Calculated properties

According to HSE06@PBE, a freestanding sheet of GaSe (gallium monoselenide) has an ionization potential (IP) of 6.28 eV.
According to HSE06, a freestanding sheet of InI (indium monoiodide) (-0.5% uniaxial strain in its plane, at right angles to a shortest lattice vector) has an ionization potential (IP) of 5.26 eV.
According to GGA-PBE, a freestanding sheet of Ge2Sc2Se5 has an ionization potential (IP) of 5.71 eV.
According to HSE06, a freestanding sheet of GaSbSeTe2 (remark: doubtful) has an ionization potential (IP) of 5.46 eV.